Calculations on SrMnF$_4$ [#140] (lattice parameters set to CaMnF$_4$ values) with PBEsol+U yield a max. atomic spin moment m$_s$ of 4.705 μ_B.

Calculations on Sn$_2$Ge$_2$SSe$_3$ [#166] with PET-MAD-S 1.6 (machine-learned potential) yield a min. optical phonon freq. at Γ (imag. as negative) of -101.6 cm-1.

Calculations on MgCdZn$_2$S$_4$ [#156] ((0001) in-plane biaxial strain of +0.5%) with PBEsol yield a static dielectric constant of 8.7.

Calculations on GeSi$_2$ [#8] with PBE yield a calculated E$_{gap}$ of 0.32 eV.